Simulation summary

formula	space group	case	functional	remark	result
gaseous MoSF4	-	name: tetrafluorosulfidomolybdenum	binary-encounter-Bethe (BEB) theory on G0W0 levels//ωB97X-D3(BJ)	not checked against measurements	Maxwellian electron-impact ionization rate coefficient at Te = 2 eV 8.4e-17 m³/s; Maxwellian electron-impact ionization rate coefficient at Te = 3 eV 1e-15 m³/s; Maxwellian electron-impact ionization rate coefficient at Te = 5 eV 9.2e-15 m³/s; Maxwellian electron-impact ionization rate coefficient at Te = 10 eV 6.1e-14 m³/s
amorphous indium gallium oxide with an atomic In:Ga ratio of 1:2	-	H atom (neighbours Ga at 1.72 Å (which has 4 O), In at 2.01 Å (5 O); nearest O at 2.52 and 2.53 Å) at an O vacancy holding one H (charge +1; as H on metal; the missing O was bonded to 1 In and 2 Ga; nearest metals Ga at 1.9 Å, In at 2.3 Å, Ga at 2.5 Å, Ga at 2.8 Å and Ga at 3.5 Å)	HSE06 on r2SCAN geometries	such values missed their lab check, which had only other elements; a learned potential made the glass	²H quadrupolar coupling constant (C_Q) 0.055 MHz; asymmetry parameter η of the electric field gradient tensor 0.23
single indium atom on the (101̄0) face of ruthenium	-	-	RPBE	the same calculation in r2SCAN+rVV10 missed its lab check on metal adatoms; the program warned about an electronic state; the slab's magnetism may be an artefact	adsorption energy referenced to the isolated gas-phase atom (negative if bound) -3.121 eV
rutile tin dioxide	-	pair made of a substitutional Zn impurity at the Sn site and a substitutional N impurity at the O site (Zn_Sn–N_O), charge 0, spin 1/2, about C1 symmetry, nucleus: N with 1 O at 1.34 Å and 2 Sn at 2.16 to 2.17 Å, part of the defect and with the most spin	r2SCAN on HSE06 geometries	-	local spin population from Voronoi analysis 0.674 electrons
bixbyite indium oxide	-	pair made of a F interstitial and a substitutional Mg impurity at the In site (Fᵢ–Mg_In), charge -1, spin 1/2, on the In site with 6 O at a mean 2.18 Å, about C1 symmetry, nucleus: In with 6 O at 2.12 to 2.25 Å, 3.52 Å from the atom with the most spin	PBEsol on HSE06 geometries	a lower, rearranged state exists	indium-115 quadrupole coupling constant eQV_zz/h 119 MHz; local spin population from Voronoi analysis -0.001 electrons
hydroxylated (0001) surface of hexagonal La₂O₃ with 10.0 OH groups per nm²	-	reaction O-H* + LaCp3 → O-La(C5H5)2* + CpH (first ligand exchange), 1.20 nm² cell	HSE06-D3(BJ)//r2SCAN+rVV10	not checked against measurements	precursor-state adsorption energy before reaction (negative = bound) -2.40 eV; energy of the separated products relative to the separated reactants -1.18 eV; reaction energy from separated reactants to separated products, best site found -1.44 eV; reaction energy excluding product desorption (separated reactants to adsorbed products) -1.92 eV; energy cost of desorbing the gaseous product from the surface 0.74 eV
tetragonal N2 Ta1 Ti1	I4₁/amd	substitutional Sn impurity at the Ta site (Sn_Ta), an ordered alloy	optB86b-vdW on r2SCAN geometries	not checked against measurements	dissolution energy of Sn with elemental bulk Sn and Ta as reference states 5.09 eV
cubic copper	Fm3̄m	Sb solute atom at the (111) surface, unreconstructed, with the A step (close-packed, with a square microfacet), on the vicinal (557) surface with terraces 12.4 Å wide, one Sb per 7.6 Å of step	DFT-PBEsol	the same calculation in r2SCAN+rVV10 missed its lab check	terrace-to-step segregation energy (lowest-energy site on each, positive for enrichment at steps) 0.40 eV; change in step formation energy per unit length when Sb moves from a terrace site to a step site -53 meV/Å; log10 enrichment factor of the preferred step site over the preferred terrace site from dilute-limit Boltzmann statistics at 25 °C 6.8; log10 enrichment factor of the preferred step site over the preferred terrace site from dilute-limit Boltzmann statistics at 200 °C 4.3; log10 enrichment factor of the preferred step site over the preferred terrace site from dilute-limit Boltzmann statistics at 400 °C 3.0
amorphous indium gallium oxide with an atomic In:Ga ratio of 1:1	-	O atom (bonded to 3 In and 1 Ga at 1.87 to 2.39 Å), defect-free, quenched sample 7	LAK on r2SCAN geometries	such values missed their lab check; a learned potential made the glass	¹⁷O quadrupolar coupling constant C_Q -3.27 MHz
Ru adatom on free-standing single-layer hexagonal BN with an SW defect	-	where it lands from above	r2SCAN+rVV10	this method missed its lab check; the atom heals the defect	height above the mid-plane of the sheet 1.60 Å
(011̄2) facet of InF₃	-	reaction In(CF3COO)2* + F* + CF3COOH(g) → In(CF3COO)3* + HF(g) at a top In atom (originally bonded to 6 F), 1.17 nm² cell	rev-vdW-DF2//r2SCAN+rVV10	not checked against measurements; a state may be metastable	reaction energy of the ligand's uptake 0.46 eV
triclinic ordered GeSe₀.₂₅S₀.₇₅	P1̄	substitutional Ga impurity at the Ge site (Ga_Ge), an ordered alloy, on the 2i site with 3 S neighbours at a mean 2.44 Å	r2SCAN+rVV10 with HSE06 band edges	this method missed its lab check	maximum stable charge state 1 e; lowest charge state that is stable -1 e
In-site-doped InP (F-43m) with 3.1×10²⁰ Ca atoms per cm³ (1.56% of that sublattice)	-	periodic array of neutral dopants, at the undoped r2SCAN+rVV10 lattice, no spin-orbit coupling	DFT-r2SCAN	not checked against measurements	distance of the Fermi level below the top of the valence band when as many holes are added to the undoped host's rigid bands 0.112 eV; DOS(EF) of the pristine host under equivalent rigid-band hole doping 4.2e+21 per eV per cm³
monoclinic zirconia	P2₁/c	pair made of a substitutional Ta impurity at the Zr site and a substitutional N impurity at the O site (Ta_Zr–N_O), charge -1, spin 1/2, on the O site with 4 Zr at a mean 2.21 Å, about C1 symmetry, nucleus: Zr with 6 O at 2.08 to 2.29 Å and 1 N at 2.12 Å, 3.93 Å from the atom with the most spin	DD-PBE0 on HSE06 geometries	not checked against measurements; the sign means little, as η is near 1	e²qQ/h (⁹¹Zr) 30.3 MHz
hydroxylated monoclinic HfO2(-111), with 2.3 terminal OH and 2.3 bridging OH per nm²	-	Sn atom (bonded to 4 N, and to O of the surface) of intact adsorbed Sn(NMe2)4, coverage 0.76 per nm²	r2SCAN on r2SCAN+rVV10 geometries	at best metastable, as a reacted form is lower	Bader charge on Sn in the ground state 2.19 e; Bader charge on Sn in the core-hole state, including the charge of the hole 2.37 e; ΔN_Bader of the adsorbate (core-hole state minus ground state, overestimates charge transfer) 0.21
gaseous Cu(acac)(py)	-	name: (acetylacetonato)(pyridine)copper	ωB97X-D3(BJ)	-	zero-point energy correction 5.571 eV
a-In–Ga–Zn–O with cation ratio In:Ga:Zn = 1:4:1	-	O atom (bonded to 1 In, 1 Ga and 1 Zn; 3.70 Å from the defect) at an O vacancy with one H 2.6 Å away (charge -1; as H on metal; the missing O was bonded to 1 In and 2 Ga; the metals nearest to the vacant site are Ga at 1.4 Å, In at 1.9 Å, Ga at 2.1 Å, Zn at 3.1 Å and Ga at 3.4 Å)	LAK on r2SCAN geometries	such values missed their lab check; a learned potential made the glass; metals trap two of the electrons, and in HSE06 such forms are almost never as stable as charge +1	¹⁷O quadrupolar coupling constant C_Q 5.00 MHz
bare GaN(10-10)	-	surface N atom (bonded to H and 3 Ga; level with the adsorbate-free surface's top heavy atom) beside reacted HCl (split into Cl (on Ga) and H (on N)), coverage 1.01 per nm²	PBEsol ΔSCF on r2SCAN+rVV10 geometries	its lab check passed, but had no case like this; other products may be lower	N 1s binding energy (referenced to the vacuum level of the adsorbate-free surface, calibrated to one measured line) 402.86 eV; N 1s BE shift from the substrate signal 0.78 eV
gas-phase dissociative ionization e⁻ + SnH(OMe)3 → SnH(OMe)2⁺ + OCH3 + 2 e⁻	-	-	CCSD(T)//ωB97X-D3(BJ)	not checked against measurements	thermodynamic threshold (T = 0 K) 10.72 eV
Si0.5Ge0.5(100)-(2×1), with one H on each dimer atom	-	reaction Si-H* + AlCl3 → Si-AlCl2* + HCl (ligand exchange on a hydrogen-ended surface), 1.22 nm² cell	ωB97M-V//r2SCAN+rVV10 with a CCSD(T) cluster correction	not checked against measurements; one random arrangement of the alloy	ΔE‡ (from the adsorbed state) 1.70 eV; transition state energy with respect to the isolated reactants 0.89 eV; activation energy of the reverse reaction starting from the adsorbed products 0.32 eV; effective energy barrier including the desorption step (largest climb from any state to any later state) 1.73 eV
wurtzite AlN	P63mc	Hf on Al's site next to a vacancy of N, charge -2	DFT-r2SCAN	such values missed their lab check, which had only other elements	defect-induced change in the 2p binding energy of one aluminum atom 2.1 Å from the center of the defect (initial-state model, relative to the perfect crystal) -1.46 eV; initial-state Al 2p core-level binding-energy shift relative to the perfect crystal, averaged over 2 atoms 2.2 Å from the defect center -1.51 eV; defect-induced change in the 2p binding energy of one aluminum atom 2.8 Å from the center of the defect (initial-state model, relative to the perfect crystal) -1.08 eV; Al 2p binding energy shift from the defect-free crystal in the initial-state approximation, for one atom 3.3 Å from the defect centre (lower value of 2 site types at this distance) -0.91 eV; initial-state ΔEB(Al 2p) w.r.t. perfect crystal (avg. of 2 atoms at r = 3.3 Å from defect center, higher-valued of 2 site types at this r) -0.82 eV
HI* + O* → OH* + I* on the aluminum-terminated (101̄1) surface of Ni₂Al₃	-	-	rev-vdW-DF2	this method missed its lab check	E_act vs. separately adsorbed reactants 0.16 eV
a-In–Ga–Zn–O with cation ratio In:Ga:Zn = 1:3:6	-	Zn atom (bonded to 4 O at 1.92 to 2.00 Å) (the higher in coupling of 2 such), defect-free, quenched sample 6	LAK on r2SCAN geometries	such values missed their lab check; a learned potential made the glass	C_Q (e²qQ/h) of ⁶⁷Zn -13.8 MHz
tetragonal molybdenum disilicide	I4/mmm	vacancy-assisted Cr migration, on Mo's site, paired with a vacancy of Mo, rich limits set by the pure elements or spontaneous vacancies, ignoring other compounds	optB86b-vdW on r2SCAN geometries	the same calculation in r2SCAN missed its lab check; may not be converged with the cell's size; an upper bound; diffusion in real samples may be far faster	activation energy for diffusion including vacancy formation in the molybdenum-rich limit 9.52 eV; activation energy for diffusion including vacancy formation in the silicon-rich limit 8.15 eV
TiN(111) with NH adsorbed at 100% of the lattice positions that the next N atoms would occupy	-	surface N atom (bonded to 2 H and 3 Ti; donating an H bond to Cl; 0.2 Å above the adsorbate-free surface's top heavy atom) beside reacted HCl (split into Cl (with no bond to the surface) and H (on N)), coverage 1.08 per nm²	r2SCAN+rVV10	an idealized termination; other products may be lower	min. N-H bond distance 1.03 Å; longest N-H bond distance 1.06 Å; min. N-Ti bond distance 2.13 Å; longest N-Ti bond distance 2.29 Å; H···Cl distance of the donated hydrogen bond 2.04 Å
Si dangling bond (backed by three Si) with added NH2 near the interface of nitrided SiO2 on Si(001)	-	1.4 Å into the Si from interface 1	DFT-HSE06	one site in one model; the site was built around H, so may be tight; a lower structure may be missing; its depth differs with its charge; not checked against measurements	passivation energy relative to molecular N₂ and H₂, EF at Si mid-gap, negative when exothermic -2.26 eV; reaction energy ΔE of defect + NH₃ → passivated defect + 1/2 H₂ (Fermi level at Si midgap, negative when exothermic) -1.14 eV
HfZrO4	Pc	La on Zr's site next to Ta on Hf's site, polar orthorhombic phase, Hf and Zr in alternate (001) planes, charge +1, spin 1/2, about C1 symmetry, nucleus: O with 1 O at 2.07 Å, 1 Hf at 2.08 Å, 1 Zr at 2.12 Å and 1 La at 2.32 Å, with the most spin	PBEsol on HSE06 geometries	a lower, rearranged state exists	Fermi contact hyperfine coupling a_iso of ¹⁷O -38.8 MHz; uniaxial hyperfine constant b of the oxygen-17 nucleus (A∥ = a + 2b) -69.7 MHz; ¹⁷O quadrupole coupling constant -6.79 MHz; local spin population from Voronoi analysis 0.437 electrons
hexagonal vanadium disilicide	P6₂22	bound O–vacancy pair, with the vacancy on the Si site,, O next to 1 Si and 2 V	DFT-r2SCAN	-	minimum O-Si distance 1.71 Å; minimum O-V distance 1.91 Å; distance from O to the nearest ideal Si lattice site (vacant) 1.15 Å
alpha-alumina	R3̄c	Pt hopping between interstitial positions, path: the lowest for long-range travel, charge +2	DFT-HSE06	a change of spin could lower the barrier; not checked against measurements	migration barrier Em 2.75 eV
polar orthorhombic (Pca21) Hf0.5Zr0.5O2 with Ga on 3.12% of the cation sites and P on 3.12% of the cation sites	-	stress-free, one quasi-random Hf15Zr15GaPO64 cell, uniform polarization reversal through the tetragonal structure	r2SCAN+rVV10	the tetragonal structure is distorted	mean distance moved by the anions relative to the cations 0.481 Å; mean effective charge of an anion over its switching displacement -1.94 e
Si(100)-(2×1), with one OH and one H on each dimer, and every OH on the same side of the row	-	intact adsorbed TaF5, coverage 0.85 per nm²	r2SCAN on r2SCAN+rVV10 geometries	the surface is metastable, as it has a lower form	ΔVL on adsorption with respect to the adsorbate-free substrate 0.74 eV
amorphous In-Ga oxide (In:Ga = 2:1)	-	O atom (bonded to 3 In; 3.38 Å from the defect) at interstitial H (charge -1; as H on metal; nearest metals Ga at 1.6 Å, In at 2.3 Å, In at 2.9 Å, In at 3.5 Å and In at 3.6 Å)	DFT-r2SCAN	not checked against measurements; a learned potential made the glass; usually not the lowest form at this charge; includes a lasting rearrangement of the glass; without the cell's charged background, about 0.2 eV higher per unit of positive charge; with the core hole its sign may differ	initial-state contribution to the O 1s binding energy shift from the average over O atoms in the defect-free film -0.23 eV; initial-state O 1s core-level binding energy shift relative to the same atom in the defect-free structure -0.13 eV